Calculations on Rb2H2Te (C2/c) with PBEsol yield a Voigt–Reuss–Hill shear modulus of 4.28 GPa, a Hill Young's modulus EH of 11.55 GPa, a Poisson's ratio (Voigt–Reuss–Hill average) of 0.350, an aggregate compressional wave velocity VP of 2.351 km s⁻¹ and a transverse elastic wave velocity in the polycrystal of 1.130 km s⁻¹.
With PET-OMat-S (machine-learned potential), we obtain for Hf2TiNbGe2 (P-4m2) a Voigt–Reuss–Hill shear modulus of 60.14 GPa, a Hill Young's modulus EH of 158.0 GPa, an elastic constant C11 of 178.2 GPa, an elastic constant C12 of 146.7 GPa, an elastic constant C13 of 87.01 GPa and an elastic constant C33 of 277.7 GPa.